DFT results

| Formula | Theory | Interlayer distance at the interface [Å] |
|---|---|---|
| β-gallia-type gallium oxide (010) covered by gold (001) | r²SCAN+rVV10 | 2.05 |
| Zn(0001) on Mg-ended KMgF3(001) (cubic perovskite structure) | r²SCAN+rVV10 | 2.94 |
| lanthanum oxyorthosilicate (−101) covered by copper (111) | r²SCAN+rVV10 | 1.98 |
| polar orthorhombic hafnia-type hafnium oxide (100) covered by palladium (111) | r²SCAN+rVV10 | 1.72 |
| Pd(111) on Al-ended Ti2AlN(0001) (211 MAX structure) | r²SCAN+rVV10 | 2.06 |
| calcium titanate (100) covered by platinum (111) | r²SCAN+rVV10 | 2.04 |
| molybdenum mononitride (10−11) covered by hafnium (0001) | r²SCAN+rVV10 | 1.58 |
| molybdenum mononitride (10−11) covered by lithium (110) | r²SCAN+rVV10 | 1.27 |